Computed values

With r²SCAN+rVV10, we obtain for rhombohedral CdSn₂ (#166) a computed energy band gap of 0.00 eV.
With r²SCAN, we obtain for tetragonal Gd₄O₅ (#105) a magnetization M of 0.00 μB/atom.
Calculations on ZnMnGeO4 (Pnma) with r²SCAN+U+rVV10 yield a density of 5.24 g cm⁻³ and a formation energy with respect to competing phases of 32 meV per atom.
Calculations on monoclinic BaSbTe₃ (#11) with r²SCAN yield a ΔE_f of -0.89 eV/atom.
Calculations on NaLiHgO2 (Cccm) with r²SCAN yield a shear modulus of 11 GPa and a Young's modulus E of 31 GPa.
With r²SCAN, we obtain for YIn3N4 (P3m1) a magnetization M of 0.00 μB/atom.
With r²SCAN, we obtain for CoVWN4 (P1) a magnetization M of 0.24 μB/atom.
With r²SCAN, we obtain for orthorhombic NiRuW (#31) a ΔE_f of -0.03 eV/atom.
Calculations on orthorhombic H₆ScY₂ (#71) with r²SCAN yield a density of 3.90 g cm⁻³, a formation energy with respect to competing phases of 20 meV per atom, an E_coh per atom of 3.68 eV/atom and a density of states at the Fermi energy of 0.23 per eV per atom.
Calculations on triclinic CuLiO₂Sr (#2) with r²SCAN yield a ΔE_f of -1.94 eV/atom.
Calculations on rhombohedral Ga₃O₇V (#160) with r²SCAN yield a shear modulus of 58 GPa and a Young's modulus E of 155 GPa.
With LDA+U, we obtain for Cu2NiCl6 (C2/m) a spin-spiral twist rate from the generalised Bloch theorem of 0 ° per nm.
With r²SCAN, we obtain for orthorhombic In₂PbS₄ (#62) a ΔE_f of -0.75 eV/atom.
With r²SCAN+U+rVV10, we obtain for MnSnVO6 (Pca21) a volume per atom of 10.5 A^3/atom.
With r²SCAN, we obtain for SnNb2O6 (C2/c) a shear modulus of 59 GPa and a Young's modulus E of 150 GPa.
Calculations on hexagonal CuLuO₃(101̄0) (#185) with r²SCAN+U yield a surface energy of 1.03 J/m².
With r²SCAN, we obtain for Li2Si3S (R3m) a density of 2.02 g cm⁻³, a formation energy with respect to competing phases of 140 meV per atom and an E_coh per atom of 3.97 eV/atom.
With r²SCAN+rVV10, we obtain for monoclinic Mn₂S₅Sc₂ (#12) a ΔE_f of -1.70 eV/atom.
Calculations on triclinic ClF₂₇Ge₄O₃Sc₄ (#1) with HSE06 yield a computed direct gap E_g^dir of 2.75 eV and a computed E_g (with SOC) of 2.75 eV.
Calculations on tetragonal CdFe₂Te₄ (#121) with HSE06 yield a computed direct gap E_g^dir of 1.24 eV and a computed E_g (with SOC) of 1.00 eV.
Calculations on hexagonal barium germanate (#194) with r²SCAN yield a volume per atom of 14.1 A^3/atom.
Calculations on orthorhombic Co₂GeO₅ (#62) with r²SCAN+U yield a volume per atom of 11.2 A^3/atom.
With r²SCAN, we obtain for MgRu5 (C2/m) a ΔE_f of 0.04 eV/atom.
With r²SCAN+rVV10, we obtain for orthorhombic Cr₂PtRb₂Te₄ (#69) a shear modulus of 10 GPa and a Young's modulus E of 26 GPa.